DFT results

| Compound | System | Functional | Remark | Result |
|---|---|---|---|---|
| unmodified nickel (111) | ordered monolayer of the sulfonic acid C6H6O3S (R-SO3H → RSO3* + ½ H2, R = phenyl), packing density 3.21 molecules/nm², 1 per supercell | BEEF-vdW on rev-vdW-DF2 geometries | this kind of calculation missed its lab check; such changes were mostly too negative | overlayer-induced change in work function ΔW -0.50 eV |
| uncovered β-Ga2O3 (010) surface | ordered monolayer of the thiol C18H38S (R-SH → RS* + H*, R = octadecyl, H* on a surface anion), packing density 4.37 molecules/nm², 3 per supercell | BEEF-vdW on rev-vdW-DF2 geometries | this kind of calculation missed its lab check; such changes were mostly too negative | ΔWF upon coating (vacuum-level offset, band bending not included) -1.54 eV |